First-principles data

Task: estimate the HSE06 result for the point defect Bi_C in Si2CN4 (space group Aea2) (remark: this charge state isn't settled).
Answer: distance from the Bi atom to its nearest neighbour, N (charge +1) 2.09 Å, displacement of the Bi atom from the lattice site (charge +1) 1.58 Å, distance from the Bi atom to its nearest neighbour, N (charge 0) 2.04 Å, displacement of the Bi atom from the lattice site (charge 0) 1.17 Å, distance from the Bi atom to its nearest neighbour, N (charge -1) 1.99 Å and displacement of the Bi atom from the lattice site (charge -1) 1.04 Å